DFT results

Crystal & Symmetry & Case & Theory & Result \\
\hline
Li$_{6}$Nb$_{4}$Mn$_{5}$H$_{30}$ & C2/m, #12 & (30$\bar{1}$) facet & r²SCAN & workfunction 3.44 eV \\
Y$_{3}$TiO$_{6}$ & C2/m, #12 & - & r²SCAN+U & max. atomic moment 0.67 Bohr magnetons; μ_0M_s 0.00 T; energy gain of the FM state over the most stable alternative spin configuration -28 meV per magnetic atom \\
RbNbO3 & Fd-3m & - & r²SCAN, harmonic & softest optical mode frequency at the Γ point (r2SCAN, negative for an unstable mode) -126 cm-1; r2SCAN wavenumber of the highest optical mode at Γ excluding the non-analytical term 827 cm-1; r2SCAN minimum phonon frequency ω$_{min}$ over cell-doubling modes (< 0 if imaginary) -108 cm-1; largest imaginary phonon frequency (r2SCAN, given as negative, 0 if none) -126 cm-1; highest phonon frequency calculated with r2SCAN 842 cm-1 \\
MgIrZn$_{2}$ & Fm$\bar{3}$m, #225 & - & r²SCAN & enthalpy of formation -0.30 eV atom⁻¹ \\
Ba$_{3}$La$_{2}$Sb$_{4}$ & P$\bar{1}$, #2 & - & r²SCAN & calculated band-gap energy 0.43 eV \\
TaMn6Pd & Amm2 & - & r²SCAN & K$_{0}$ 105 GPa \\
Zn$_{2}$ZrS$_{4}$ & R$\bar{3}$m, #166 & - & r²SCAN+rVV10 & mass density 3.86 g/cm^3; ΔE vs. competing phases 114 meV atom⁻¹; cohesive energy (E$_{coh}$) 4.31 eV atom⁻¹ \\
TiGeSb$_{2}$S$_{6}$ & P6$_{3}$22, #182 & (10$\bar{1}$0) facet & r²SCAN+rVV10 & surface energy γ 0.23 J m⁻² \\
VReOsGe & F$\bar{4}$3m, #216 & - & r²SCAN & mass density 15.10 g/cm^3; cohesive energy (E$_{coh}$) 6.18 eV atom⁻¹; density of states at the Fermi level 0.277 per eV per atom \\
Co4Ge5 & C2/m & - & r²SCAN & mass density 8.00 g/cm^3; ΔE vs. competing phases 70 meV atom⁻¹; cohesive energy (E$_{coh}$) 4.28 eV atom⁻¹; density of states at the Fermi level 0.50 per eV per atom \\
Y$_{3}$Rh$_{2}$Sb$_{3}$ & P2$_{1}$/m, #11 & (10$\bar{2}$) facet & r²SCAN & surface energy γ 1.08 J m⁻² \\
Sc2ZrO5 & P-1 & no spin & r²SCAN & mass density 4.62 g/cm^3; cohesive energy (E$_{coh}$) 7.27 eV atom⁻¹ \\
Zn$_{2}$InNbN$_{4}$ & Pc, #7 & - & r²SCAN & atomic volume 13.2 Å3/atom \\
CuAuS$_{4}$ & P2$_{1}$/m, #11 & - & a learned potential, on a structure that the potential relaxed and DFT didn't & V$_{MLIP}$ (MLIP-relaxed geometry, not DFT-relaxed) 18.99 Å3/atom; E$_{f}$ (MLIP energy and geometry, not DFT-relaxed) -0.012 eV atom⁻¹; energy relative to competing phases from a machine-learning potential, on a geometry optimized with the potential but not with DFT 73 meV atom⁻¹ \\
Hf2SnO6 & P42/mnm & - & r²SCAN+rVV10 & atomic volume 12.3 Å3/atom \\
CaZr$_{5}$C$_{3}$ & P2$_{1}$/m, #11 & - & r²SCAN & mass density 5.20 g/cm^3; ΔE vs. competing phases 66 meV atom⁻¹; cohesive energy (E$_{coh}$) 6.60 eV atom⁻¹ \\
LaYTiO5 & P4/mmm & - & r²SCAN & magnetization M 0.00 μB/atom \\
CuFe$_{2}$O$_{2}$F$_{4}$ & P4$_{2}$/mnm, #136 & (102) facet & r²SCAN+rVV10 & surface energy γ 1.03 J m⁻² \\
Fe3RuO6 & Ia-3 & - & r²SCAN+U & enthalpy of formation -1.49 eV atom⁻¹ \\
Bi$_{2}$FePdO$_{6}$ & P$\bar{1}$, #2 & - & r²SCAN+U+rVV10 & atomic volume 12.4 Å3/atom \\
HgReO$_{3}$ & Pmma, #51 & NM calculation & r²SCAN+rVV10 & mass density 9.19 g/cm^3; cohesive energy (E$_{coh}$) 4.85 eV atom⁻¹; density of states at the Fermi level 0.20 per eV per atom \\
Nb$_{4}$Si$_{3}$ & I$\bar{4}$3d, #220 & - & r²SCAN & atomic volume 16.3 Å3/atom \\
AgTiO2 & C2/m & - & r²SCAN+U & magnetization M 0.01 μB/atom \\
La3CoC3 & P4/mmm & (103) surface, no spin & PBEsol & workfunction 2.58 eV \\